Computed values

When the gas-phase reaction Hf(NH2)(NMe2)3 → Hf(NH2)(NMe2)2 + NMe2 is calculated with PBE0-D3(BJ) (remark: not checked against measurements), the BDE at 298 K is 369.4 kJ/mol and the molar reaction entropy Δ_rS_m at 298 K and 1 bar is 182 J/(mol K).

We ran r2SCAN+rVV10 on a 5-atom Co cluster on bare RuO2(110) (lowest form found, unreacted with the surface) (remark: this method missed its lab check; rests on an intact structure that is metastable against reacting with the surface; the slab's magnetism may be an artefact) and found that its energy required to break up into separate 3- and 2-atom clusters on the surface is 1.40 eV.

We ran optB88-vdW//rev-vdW-DF2 on the reaction Mo((CH3)3CN)(N(CH3)2)* → Mo((CH3)3CN)* + N(CH3)2* on Si-terminated tetragonal MoSi2(112) (remark: this method puts whole depositions too far uphill) and found that its energy change of the surface reaction, each species adsorbed on its own is 0.13 eV.

When the reactant complex of the gas-phase reaction CH3CH2OH + cyclo[OSiH2OSiH2] → CH3CH2OSiH2OSiH2OH (singlet; second reactant: a molecular model of a siloxane ring of two Si; surface modeled: silica) is calculated with ωB97M-V//ωB97X-D3(BJ) (remark: not checked against measurements), the enthalpy at 298 K with respect to the infinitely separated reactants is -32.9 kJ/mol.

We ran r²SCAN on a substitutional Cr impurity in Ge (germanium) (net spin moment: 3 μB for charge -1, 4 μB for charge -2) (remark: one charge would lose its carrier to a band; this level is far from its measurements) and found that its ΔQ (-1/-2) is 2.83 amu^½ Å and its max. atomic displacement, -1/-2 is 0.15 Å.

When the reaction N2H4* + O* → NH2NH* + OH* on Mo(111) is calculated with RPBE//rev-vdW-DF2 (remark: the top lies below the separated reactants or products), the transition-state energy relative to the separately adsorbed reactants is -0.02 eV.

When the dissociation of an isolated TaFCl4 molecule into TaFCl3 and Cl⁻ upon capture of a free electron is calculated with PBE0-D3(BJ)//ωB97X-D3(BJ) (remark: not checked against measurements), the thermodynamic threshold (T = 0 K) is 0.31 eV.

When the gas-phase reaction Si(CH3)3(NHSi(CH3)3) + Si(NH2)(OSiH3)3 → Si(CH3)3(NHSi(OSiH3)3) + Si(CH3)3(NH2) (second reactant: a molecular model of an amino group on oxide; surface modeled: silicon oxynitride) is calculated with ωB97X-D3(BJ), the ΔS‡(298 K, 1 bar) relative to separated reactants on the singlet surface is -249.7 J/(mol K) and the ZPVE term in the enthalpy barrier for the singlet channel with respect to infinitely separated reactants is 10.1 kJ/mol.

We ran RPBE//rev-vdW-DF2 on loss of a C atom from CH2C* to the Ni/Si-terminated NiSi(111) surface, leaving CH2* + C* (remark: the saddle has no imaginary mode on a rigid slab) and found that its reaction barrier measured from the adsorbed reactant is 2.24 eV.

When the gas-phase reaction TiCp(OMe)3 + HF → TiF(OMe)3 + CpH is calculated with CCSD(T)//PBE0-D3(BJ) (remark: not checked against measurements; the barrier from the reactants' complex may be much higher), the ΔH‡ (298 K), one step, relative to separated reactants is 59.8 kJ/mol.

When Ru(acac)2(ad) + O(ad) → Ru(CH3C(O)CHC(CH2)O)(acac)(ad) + OH(ad) on the (10-11) face of ruthenium (acac: acetylacetonate) is calculated with RPBE//rev-vdW-DF2, the transition-state energy relative to the separately adsorbed reactants is 1.28 eV.

When a C-for-O substitution paired with a C-for-O substitution in monoclinic hafnium oxide (charge -1, spin 1/2, on the O site with 4 Hf at a mean 2.20 Å and the O site with 3 Hf at a mean 2.08 Å, about C1 symmetry, nucleus: O with 3 Hf at 2.02 to 2.14 Å, 2.97 Å from the atom with the most spin) is calculated with PBEsol on HSE06 geometries, the isotropic hyperfine parameter a for ¹⁷O is -3.32 MHz, the oxygen-17 anisotropic hyperfine constant b, defined by A∥ = a + 2b is -3.38 MHz, the ¹⁷O nuclear quadrupole coupling e²Qq/h is 0.38 MHz and the net unpaired spin inside the atomic Voronoi polyhedron is 0.029 electrons.

When polar orthorhombic (Pca21) ZrO2 with Ca on 3.12% of the cation sites and compensating vacancies on 1.56% of the O sites ((111) film at +3% biaxial strain, one quasi-random Zr31CaO63 cell) is calculated with PBEsol (remark: not checked against measurements), the a-axis lattice constant is 5.317 Å, the b lattice parameter is 5.119 Å and the c-axis lattice parameter is 5.131 Å.

When cubic CdCu2Zr (Fm-3m, #225) (DFT-r2SCAN optimised crystal structure) is calculated with r²SCAN, the mean Fermi velocity vF is 6.05 ×10⁵ m/s.

We ran ωB97M-V//ωB97X-D3(BJ) on the gas-phase dissociation GaH(NMe2)⁺ → GaH⁺ + NMe2 (remark: not checked against measurements) and found that its dissociation energy (T = 0 K) is 3.45 eV.

We ran PBEsol + Boltzmann transport with a constant mean free path on hexagonal AuScSi (P-6m2, #187) (DFT-r2SCAN optimised crystal structure) (remark: the same calculation in r2SCAN missed its lab check; a component's sign depends on the scattering that is assumed) and found that its ordinary Hall effect (OHE) coefficient in a weak a-axis magnetic field at 295 K (negative for electrons) is -29.5 ×10⁻¹⁰ m³/C, its low-field ordinary Hall coeff. (295 K, B ∥ c, n-type negative) is 38.3 ×10⁻¹⁰ m³/C and its orientation-averaged normal Hall coefficient at 295 K (low field, negative for n-type conduction) is -6.92 ×10⁻¹⁰ m³/C.